Computed values

According to r2SCAN meta-GGA, trigonal GaAl2N3 [P3m1] has a volume per atom of 10.7 Å³ per atom.
According to rev-vdW-DF2, hexagonal YNbSe2Te2 [P-6m2] (at 6 gigapascals) has an average DOS within approximately ±0.2 eV of the Fermi level of 0.995 states/eV per atom.
At the LAK level, monoclinic Ta5MoC6 [C2/m] (+5.4% shear deformation between [010] and [001]) shows an average DOS within approximately ±0.4 eV of the Fermi level of 0.321 states/eV per atom.
At the GGA-PBEsol level, trigonal MgHg2PAs [P3m1] shows a K_0 of 61 GPa.